Calculated properties

the gas-phase reaction AlH(CH3)I → AlI + CH4 was studied in optB88-vdW//PBE0-D3(BJ) (remark: not checked against measurements), where its reaction enthalpy at 298 K equals 48.7 kJ/mol.
An O atom (neighbours Ga at 1.88 Å (which has 4 O), Ga at 1.91 Å (4 O), Zn at 2.06 Å (4 O), Zn at 2.40 Å (4 O); 2.29 Å from the defect) at an O vacancy (charge 0; the missing O was bonded to 1 In, 1 Ga and 1 Zn; nearest metals Zn at 2.2 Å, In at 2.2 Å, Ga at 2.6 Å, Zn at 3.2 Å and Zn at 3.3 Å) in low-density a-InGaZnO4 (ρ = 5.53 g/cm³) was studied in r2SCAN ΔSCF (remark: not checked against measurements; a learned potential made the glass; it may ionize in a larger cell), where its core-level O 1s binding-energy shift (relative to its element's mean in the defect-free film) equals 1.25 eV.